First-principles data

Q: What does AM05 give for a Hg-for-Ga substitution in tetragonal GaCuY2 in P4/mmm, no. 123 (substituted fraction x = 1/8) (remark: doubtful: it includes the strain energy of another functional's geometry)?
A: The energy of substitution is -0.37 eV.

Task: estimate the WC result for the (110) surface of TaNi2Al3 in P4/mmm (8.1 Å film).
Answer: DOS within ~0.2 eV of EF 0.607 states/eV per atom

Task: estimate the r2SCAN+SOC result for monoclinic Sn2Au3Sr in C2/m, no. 12 (remark: doubtful: it includes the strain energy of another functional's geometry).
Answer: enthalpy of formation -0.48 eV/atom

Q: What does r2SCAN+D3(BJ) give for a Se-for-Ta substitution in wolframite-type scandium orthotantalate in P2/c, no. 13 (substituted fraction x = 1/4)?
A: The energy of substitution is 10.08 eV.

Q: What does MACE-MPA-0+D3(BJ) (machine-learned potential) give for a neutral vacant As site in monoclinic RuAsP in P2/m, no. 10 (24-atom supercell, elemental reference states)?
A: The ΔEf is 3.13 eV.

Q: What does optPBE-vdW give for tetragonal Ga2Ni9As in P4/mmm, no. 123?
A: The DOS within ~0.4 eV of EF is 0.890 states/eV per atom, the spin polarisation near the Fermi level is -9.40 % and the maximum spin magnetic moment on a single atom is 0.138 Bohr magnetons.

Q: What does rVV10 give for a 2D form of rhombohedral SbSeCl in R-3m, no. 166 (1 monolayer) (remark: doubtful)?
A: The ionization energy is 6.90 eV.

Task: estimate the r2SCAN+rVV10 result for a sheet of Hf2Zr3S7Se3 in Cm (1 layer) (remark: doubtful).
Answer: conduction-band effective mass 0.49 m0